Crystal; Symmetry; Theory; Result
WMnO4; P2/c; r2SCAN+U; "bulk over shear modulus 2.55; longitudinal sound speed 5.42 km/s; transverse sound speed 2.75 km/s; mean sound speed 3.08 km/s; Debye temperature 405 K; minimum lattice thermal conductivity 1.2 W/(m K)"
NpTlRbTe3; P21/m; r2SCAN+rVV10; largest spin moment within a sphere 3.62 μB
MnSb4SeS6; C2/m; r2SCAN+rVV10 shifted to the HSE06 gap; "refractive index at 589 nm (along b) 4.16; refractive index at 589 nm (at 10° from c) 3.77; refractive index at 589 nm (at 26° from a) 4.53"
Pd2CoTi; P4/mmm; DFT-r2SCAN; "plasma frequency 3.19 eV; rms Fermi velocity 3.52 ×10⁵ m/s; resistivity times mean free path 21.6 ×10⁻¹⁶ Ω m²; lowest plasma frequency 2.92 eV; highest plasma frequency 3.66 eV; resistivity times mean free path along best axis 16.4 ×10⁻¹⁶ Ω m²"
HfAg2Fr2Se4; C222; r2SCAN+rVV10; "electron density of states mass 0.30 m_e; effective density of conduction states at 300 K 4.1e+18 per cm³; distance to the next conduction band 0.76 eV; hole mass 0.93 m_e; hole density of states mass 2.3 m_e; effective density of valence states at 300 K 8.9e+19 per cm³"
TiRh2P12; C2/c; DFT-r2SCAN; "field gradient Vzz (Ti) -1.79 ×10²¹ V/m²; field gradient's asymmetry (Ti) 0.49; quadrupole coupling size (Ti) 10.7 MHz; highest NQR line (Ti) 2.23 MHz; field gradient Vzz (Rh) 4.16 ×10²¹ V/m²; field gradient's asymmetry (Rh) 0.94"
C17H15FO3S; P-1; r2SCAN+rVV10; volume 10 Å³ per atom
CuPdSrSi2; I-4m2; DFT-r2SCAN; "colour CIELAB (L*) 75; colour CIELAB (a*) -1; colour CIELAB (b*) 19; colour CIELAB (C*) 19"